| formula | space group | case | measured | theory | calculated band-gap energy [eV] |
|---|---|---|---|---|---|
| GaAl₂As₃ | P3m1, #156 | in the GaAl₂P₃ lattice | - | HSE06@PBE | 1.8 |
| SiH₃Br | Cmc2₁, #36 | - | - | rVV10 | 4.4 |
| Ti₃C₂N | Immm, #71 | at p = 9 GPa | - | AM05 | 0.0 |
| BaMg₂Si₂O₇ | C2/c, #15 | - | - | HLE17 | 6.1 |
| tetragonal Mo2B | I4/mcm | -1.5% biaxial strain in the (100) plane | unstrained Mo2B (I4/mcm): band gap 0 eV (a metal, no gap) | PBEsol+DMFT | 0.0 |
| Mn₆NiBi₂ | P6̄2m, #189 | ε_biax = -1% in the (101̄0) plane | - | DFT-HSE06 | 0.0 |
| Ti₂Ag | I4/mmm, #139 | -0.75% [001] uniaxial strain | - | DFT-HSE06 | 0.0 |
| IrCu₁₁ | C2/m, #12 | - | - | r2SCAN+rVV10 | 0.0 |
| brownmillerite Sr₂In₂O₅ | - | -1% [010] uniaxial strain | - | DFT-PBEsol | 1.0 |
| W₂CrSe₄Te₂ | P3m1, #156 | at p = 4 GPa | - | evGW0@r2SCAN | 0.6 |
| HfZrPdS6 | P1 | +2% biaxial strain in the (010) plane | - | HSE06+D3 | 1.4 |
| Al₂PAs | P4̄m2, #115 | - | - | DFT-PBEsol | 1.1 |
| WAl12 | Im-3 | - | - | DFT-HSE06 | 0.0 |
| SnPtSSe₃ | P3m1, #156 | - | - | r2SCAN+D3(BJ) | 0.5 |
| Pb₂Sn₂Se₃Te | P4mm, #99 | - | - | LAK | 0.7 |
| PbSiSb₂ | P3m1, #156 | - | - | DFT-PBEsol | 0.0 |
| La₂YBiO₄Te₂ | Amm2, #38 | -3% [010] uniaxial strain | - | DFT-r2SCAN | 1.4 |
| Hf₄B₂GeZn | P6̄m2, #187 | - | - | HISS | 0.0 |
| Ni₃AgSn₂Sb | Cm, #8 | ε_biax = -3% in the (100) plane | - | DFT-HSE06 | 0.0 |
| C₁₄H₂₄N₂NiO₁₅P₄ | C2/c, #15 | at p = 2 GPa | - | HSE06+SOC | 4.0 |
| In3AlO6 | R3 | at 9 GPa | - | DFT (LDA) | 2.0 |
| In2Ga3P4Sb | R3m | -4.5% uniaxial strain along [11-20] | - | DFT-HSE06 | 0.0 |
| LaMnPdSb₂ | P4/nmm, #129 | - | - | vdW-DF2 | 0.0 |
| BaPtCdGa2 | I-4m2 | -1.5% uniaxial strain along [110] | - | DFT (LDA) | 0.0 |
| Hf₆Co₄Cu₅Au | Amm2, #38 | at p = 8 GPa | - | OFR2 | 0.0 |
| Ti₄PbSb | P6̄m2, #187 | - | - | mBEEF | 0.0 |
| YOI | R3̄m, #166 | (0001)-plane biaxial strain: +2.4%, cell clamped out of plane | - | rev-vdW-DF2 | 2.3 |
| TaNbCo4 | F-43m | - | - | vdW-DF2 | 0.0 |
| beta-RbCuC₂ | - | - | - | DFT-HSE06 | 3.2 |
| FeIr3 | Pm-3m | +2.25% uniaxial strain along [110], other dimensions held | - | OFR2 | 0.0 |
| Sr₂ScFe₃O₉ | P3̄m1, #164 | in the Sr₂LaFe₃O₉ lattice | - | DFT-PBEsol | 0.0 |
| GaAl₃P₂As₂ | Amm2, #38 | ε_biax = -0.8% in the (010) plane | - | DFT (LDA) | 1.2 |